formula, system, functional, remark, activation energy relative to the separately adsorbed reactants [eV]
"H2* + Cl* → HCl* + H* at the (110) facet of CoAl terminated by both Al and Co, with 7.7 Cl per nm² already preadsorbed", 0.91 nm² cell, optB88-vdW//rev-vdW-DF2, the same calculation in rev-vdW-DF2 missed its lab check on clean surfaces' barriers; it may split as it lands; DFT didn't follow the whole path, 0.89
NiHCl* + H* -> NiCl* + H2* on Ni (111), -, RPBE//rev-vdW-DF2, -, 1.04
reaction TiF4* + Si* → TiF3* + SiF* on Si/Ti-terminated C54-TiSi2(131) (axes a < b < c), -, RPBE//rev-vdW-DF2, -, 0.96
NH3* + Cl* → NH2* + HCl* on ScSi(010) (axes c < a < b) with mixed Sc/Si termination, -, r2SCAN+rVV10//rev-vdW-DF2, "the same calculation in rev-vdW-DF2 missed its lab check; freeing the products takes more than this barrier; the path's real top is probably higher; only an estimate, as no saddle converged; a reactant or product has no intact minimum", 1.91